Formula  Method  Remark  Result
Fm-3m Al(100) on Fm-3m RbF(100), fit 2  r2SCAN+rVV10  this method failed a lab check: work of separation  work of separation per unit area 0.408 J/m^2
Pbcn FeAl3Si2(001) on Fm-3m Cu(111)  r2SCAN+rVV10  -  work of separation per unit area 2.90 J/m^2; shortest interatomic distance across the interface 2.21 Å; Φ(FeAl3Si2) − Φ(Cu) -0.413 eV